Q: What does RPBE ΔSCF on r²SCAN+rVV10 geometries give for a surface W atom (bonded to 10 W, and to 2 C of the adsorbate; 0.1 Å below the adsorbate-free surface's top heavy atom) beside intact adsorbed Mo(CO)6 on adsorbate-free W(110) (coverage 0.88 per nm²) (remark: its lab check passed, but had no case like this; at best metastable, as a reacted form is lower)?
A: The Fermi-referenced W 4f7/2 XPS binding energy calibrated to a single measured peak is 30.98 eV and the W 4f7/2 binding energy shift relative to the substrate peak is -0.41 eV.